compound, symmetry, case, theory, remark, ΔH_f [eV per atom], experiment
Mo3Ag, Pm-3m, -, LDA, -, 0.35, -
Fe3CoB4, Imm2, -, PBE, doubtful: it includes the strain energy of another functional's geometry, -0.35, -
BiSb, Fm-3m, -, LDA, -, 0.04, -
CaTiO2Se, Pmm2, -, SevenNet-0 (machine-learned potential), doubtful: it relaxed to a cell whose proportions differ from the given one's by over 8%, -2.36, -
BaSb2, Cmmm, -, PBEsol, -, -0.70, -
sulvanite-type copper tantalum sulfide, -, -, PBE, -, -0.63, -
SnBiSbSe4, R3m, -, optB86b-vdW, -, -0.38, -
GeBi2SeTe3, Imm2, -, PBEsol, -, -0.08, -
Ag5Bi3Sb4, Pmm2, -, PET-MAD-S 1.6 (machine-learned potential), -, 0.18, -
TaZrV2Si4, Pmm2, -, TPSS, doubtful: it includes the strain energy of another functional's geometry, -0.35, -
Pb2ScTaS6, Pmna, -, PBE, -, -0.94, -
Y4PTe3, Pm-3m, -, PET-MAD-S 1.6 (machine-learned potential), -, -1.56, -
Sc2Cr17C2, C2/m, -, PBE, -, 0.06, -
ZrHfCN, P4/mmm, -, SevenNet-l3i5 (machine-learned potential), -, -1.42, -
MnFeAs, P-62m, -, r²SCAN, -, -0.23, -
FeNi3ZnAl3, P4mm, -, WC, -, -0.48, -
AgZn, P-6m2, -, LDA, -, -0.05, AgZn (phase not stated): formation enthalpy = -14.2 kJ/mol (298 K)
Pb3C2Ge, I-4m2, -, revPBE, -, 1.10, -
PtNiSi, F-43m, -, PBE, -, -0.19, -
cubic lead titanate, Pm-3m, Pm-3m starting model, PBE, -, -2.29, "PbTiO3 (macedonite, P4mm): formation enthalpy = -1198.7 kJ/mol (298.15 K)"
AgWO3, Pm-3m, -, PBEsol, -, -1.49, -
MgZnO2, Pmn2_1, -, r²SCAN, doubtful: it includes the strain energy of another functional's geometry, -2.24, -
Pd3AuBiSn, P3m1, -, RPBE, -, -0.26, -
WC-type niobium nitride, P-6m2, -, r²SCAN, -, -1.33, NbN (phase not stated): formation enthalpy = -246.7 kJ/mol (298 K)
Zr2Ti2Pt3Si5, C2, -, PET-OMat-S (machine-learned potential), -, -0.58, -
Ta3SbN4O4, Cm, -, PBEsol, -, -1.59, -
InBNP, P3m1, -, PBEsol, -, -0.20, -
Pb4Sn3Se7, R-3m, "R-3m ordered phase, 29% dissimilar pairs", r²SCAN, doubtful: it includes the strain energy of another functional's geometry, -0.56, -
Zr2PtCu, P4/mmm, -, LDA, doubtful: it includes the strain energy of another functional's geometry, -0.52, -
PtNi2, C2/m, -, LDA, doubtful: it includes the strain energy of another functional's geometry, 0.03, -
Al2AsSb, P3m1, -, PET-OMat-S (machine-learned potential), -, -0.27, -
K2CdHgCl6, P4/mmm, -, PBE, -, -1.57, -